crystal & symmetry & case & method & remark & result \\
\hline
HgGeSe & Pmn2$_1$, orthorhombic & +1.2% biaxial strain in the (001) plane & DFT-PBEsol & doubtful & maximum first-shell bond length around germanium 3.015 angstrom \\
VCoGe & Pnma, orthorhombic & -1% biaxial strain in the (100) plane & DFT (r2SCAN) & - & maximum first-shell bond length around germanium 2.591 angstrom; out-of-plane strain ε$_⊥$ for the (100) orientation 1.016 % \\
LaPtAlGe & Cmcm, orthorhombic & -1% uniaxial strain along [010] & DFT (r2SCAN) & - & maximum first-shell bond length around germanium 2.569 angstrom; mean transverse normal strain 0.403 % \\
Ba4SnGe3O12 & P1 & -2% biaxial strain in the (001) plane & hybrid DFT (HSE06) & - & maximum first-shell bond length around germanium 1.833 angstrom; out-of-plane strain ε$_⊥$ for the (001) orientation 1.969 % \\
SnGeSSe3 & P21/m & +1.5% biaxial strain in the (100) plane & HSE06+D3 & - & maximum first-shell bond length around germanium 2.580 angstrom; out-of-plane strain ε$_⊥$ for the (100) orientation -1.094 % \\
La$_3$Rh$_4$Ge$_4$ & Immm, orthorhombic & +3% biaxial strain in the (001) plane & DFT (r2SCAN) & - & maximum first-shell bond length around germanium 2.530 angstrom; out-of-plane strain ε$_⊥$ for the (001) orientation -2.837 % \\
PbGe3Si14C2 & Pm & +2% biaxial strain in the (100) plane & DFT (r2SCAN) & - & maximum first-shell bond length around germanium 2.498 angstrom; out-of-plane strain ε$_⊥$ for the (100) orientation -0.926 % \\
GeIBr$_2$ & C2/m, monoclinic & at 2 GPa & HSE06+D3 & - & maximum first-shell bond length around germanium 2.475 angstrom; relative volume variation -19.99 % \\
ordered Ge$_{2.5}$Si$_{0.5}$C$_2$ & Imm2, orthorhombic & - & DFT (r2SCAN) & - & maximum first-shell bond length around germanium 2.463 angstrom \\
ZrTi3Co2Ni2Ge4 & Pm & at 1.5 GPa & DFT (r2SCAN) & - & maximum first-shell bond length around germanium 2.749 angstrom; relative volume variation -0.870 % \\
ordered Sn$_{0.5}$Ge$_{0.5}$Se$_{0.25}$Te$_{0.75}$ & Pm, monoclinic & +1.6% uniaxial strain along [010] & r²SCAN+rVV10 & - & maximum first-shell bond length around germanium 2.812 angstrom; mean transverse normal strain -0.661 % \\
ordered Cu$_2$Si$_{0.5}$Ge$_{0.5}$Te$_3$ & Cm, monoclinic & -0.8% biaxial strain in the (100) plane & DFT (r2SCAN) & - & maximum first-shell bond length around germanium 2.741 angstrom; out-of-plane strain ε$_⊥$ for the (100) orientation 0.519 % \\